Simulation summary

B interstitial at the coincidence-site-lattice interface between RuAl(110) and Ta-terminated TaN(0001) with the WC structure, one solute atom per 1.51 nm², with TaN strained 1.6% and -0.5% to fit a 6:10 surface-cell match at 24.7° rotation / r2SCAN meta-GGA (remark: not checked against measurements; an idealized interface, with no sites tried inside the TaN; its electronic state is unsure; the host has moments that may be an artifact; the conductor would break within itself first) / surface segregation energy of an interstitial solute from bulk RuAl onto the RuAl fracture surface (< 0 when bound) -1.15 eV